Simulation summary

H-terminated Si(100)-(2×1) with one H per dimer atom, reaction Si-H* + Sn(iPr)(NMe2)3 → Si-Sn(iPr)(NMe2)2* + HNMe2 (ligand exchange on a hydrogen-ended surface), 1.18 nm² supercell / HSE06-D3(BJ)//r²SCAN+rVV10 with a ωB97M-V cluster correction (remark: not checked against measurements; includes a rearrangement after desorption) / overall ΔE‡ including the desorption step (greatest rise from any state to any that follows it): 0.60 eV
oxygen outdiffusion at the copper (111) surface, O coverage 5.9 nm⁻² (3 per cell), least strongly bound atom, lowest-energy site at depth 2.15–4.3 Å → lowest-energy subsurface site at depth ≤ 2.15 Å, others stay on the surface / rev-vdW-DF2 (remark: not checked against measurements; metastable, as a structure with another adatom moved lies lower; a lower minimum on the inner side makes the barrier from there higher; the saddle leads to a state with another adatom moved) / overall activation barrier E_a (not ZPE-corrected): 0.46 eV / ΔE_ZPE (transition state minus initial state): 0.01 eV
inward diffusion of B at the Si/Ti-terminated C54-TiSi2(131) surface, axes a < b < c, 1.4 B atoms/nm², from its most stable site up to 2.15 Å deep to that 2.15 to 4.3 Å deep / RPBE on rescaled rev-vdW-DF2 geometries (remark: not checked against measurements; the saddle leads to a state with a displaced host atom) / overall activation barrier E_a (not ZPE-corrected): 1.17 eV
amorphous-state GaF3, ligand transfer F* + SiHCl(CH3)2 → Cl* + SiHF(CH3)2, which hands Cl to a top Ga atom (originally bonded to 5 F), 1.39 nm² surface cell / HSE06-D3(BJ)//r²SCAN+rVV10 (remark: r2SCAN+rVV10 missed its lab check on barriers; a more strongly bound state lies off this path; one site of one small amorphous model) / E_a,overall (largest rise from any state to a later one, incl. desorption): 0.49 eV
inward diffusion of Cl at the Si-terminated tetragonal WSi2(112) surface, 1.2 Cl atoms/nm², from its most stable site on the surface to that 2.15 to 4.3 Å deep / rev-vdW-DF2 (remark: not checked against measurements; the saddle leads to a state with a displaced host atom) / overall activation barrier E_a (not ZPE-corrected): 9.56 eV
inward transport of atomic fluorine at the ScSi (010) facet terminated by scandium, axes c < a < b, the most weakly bound atom of an adsorbed layer of 10.3 F atoms/nm² (6 per cell), with the others left on the surface, from its most stable site up to 2.15 Å deep to that 2.15 to 4.3 Å deep / RPBE on rescaled rev-vdW-DF2 geometries (remark: not checked against measurements; metastable, as a structure with another adatom moved lies lower; a whole plane shifted sideways, so it may depend on the slab's size; a lower minimum on the outer side makes the barrier from there higher; the saddle leads to a state with a displaced host atom; the saddle leads to a state with another adatom moved) / overall activation barrier E_a (not ZPE-corrected): 1.11 eV
ScF3(100) at its fivefold site, ligand transfer F* + SiCl2(CH3)2 → Cl* + SiFCl(CH3)2, which hands Cl to a top Sc atom (originally bonded to 5 F), 1.62 nm² cell / RPBE//r²SCAN+rVV10 (remark: r2SCAN+rVV10 missed its lab check on barriers; a more strongly bound state lies off this path) / E_a,overall (largest rise from any state to a later one, incl. desorption): 1.14 eV
α-cristobalite SiO2(101) with 4.9 single silanols per nm², reaction O-GeI3* + H → O-GeI2* + HI (ligand's removal by a hydrogen atom; following O-H* + GeI4 → O-GeI3* + HI; the grafted Ge is bonded to one O of the surface), 1.63 nm² cell / HSE06-D3(BJ)//r²SCAN+rVV10 (remark: not checked against measurements; no saddle was found) / overall ΔE‡ including the desorption step (greatest rise from any state to any that follows it): 0.44 eV